DFT results

Q: What does RPBE//rev-vdW-DF2 give for oxygen-assisted abstraction Ir(CH2CHCH2)(CO)3* + O* → Ir(CO)3* + CH2CH(CH2)O* on Ir(211) precovered with 7.7 O per nm² (surface cell area 1.82 nm²) (remark: the clean surface was searched harder than the layer; an earlier saddle may be higher; the clean surface's cell may differ in width; the clean surface's value is doubtful)?
A: The E_TS(covered) − E_TS(clean), both relative to the gas phase is 2.89 eV.

Q: What does rev-vdW-DF2 give for the reaction MoF5* → MoF4* + F* on Mo(110) precovered with 3.6 C2H5 per nm² (1.12 nm² cell) (remark: this method missed its lab check on clean surfaces' barriers; the clean surface's value is doubtful)?
A: The E_TS(covered) − E_TS(clean), both relative to the gas phase is 0.01 eV.